Calculated properties

When the initial uptake of MoCl5 after the inhibitor ethanol (100 Pa; a full layer wherever it stays) on Mo(110) (clean) vs. a-SiO2 (4.1 OH nm⁻²) (10 Pa precursor partial pressure) is calculated with transition-state theory on optB88-vdW//r²SCAN+rVV10 (no better than guessing on published processes) (remark: r2SCAN+rVV10 missed its lab check on sticking probabilities; first steps on ideal surfaces, not a film's selectivity; one patch of a glass that a learned potential made; the slab has a lower form; this approach missed its lab check on selectivity; uptake on Mo(110) is rough), the decadic logarithm of the uptake rate ratio r(Mo(110))/r(SiO2) at 250 °C is 0.0.